DFT results

DFT-PBE run on In₄PbI₆ in Pbam, #55 finished: atomic volume = 41 Å3/atom
PBE+D3(BJ) run on CaI₂ in P6₃mc, #186, at the lattice parameters of CdI₂ finished: average nearest-neighbor distance ⟨dNN⟩ = 3.063 Å, mean distance d_avg of the 6 nearest atoms from the Ca site = 3.063 Å
HSE06@PBE run on ordered Mg₀.₅Zn₀.₅S₀.₅Se₀.₅ in P3m1, #156, biaxially strained by +1% in the (0001) plane finished: calculated electronic band gap = 2.6 eV
DFT-PBE run on γ-Fe (remark: not the ground state; doubtful) finished: electronic DOS in a window of about ±0.2 eV centered on the Fermi energy = 1.571 states/eV per atom